Calculated properties

A surface Ir atom (bonded to 9 Ir, and to P of the adsorbate; 1.2 Å below the adsorbate-free surface's top heavy atom) beside reacted PH3 (split into HP (on Ir and O), OH (with O from the slab, with no bond to the surface) and H (on Ir)) on Ir(111) with one fcc-bound O atom per four top-layer Ir atoms (2×2 periodicity) (coverage 0.98 per nm²) was studied in r2SCAN on r2SCAN+rVV10 geometries (remark: other products may be lower), where its net Bader charge of the iridium atom in the ground state equals -0.15 e and its Bader charge on Ir in the core-hole state, including the charge of the hole equals -0.30 e.